Within LAK with a full core hole on r2SCAN geometries, the mean spectrum of 8 random O atoms in amorphous InGaZnO4 (cooled at 270 K/ps) (defect-free, quenched sample 1, 1 eV broadening, energy scale calibrated to ZnO's measured peak) (remark: not checked against measurements; a learned potential made the glass) is found to have an O K-edge XAS cross section at the maximum of the sole peak of 0.92 Mb.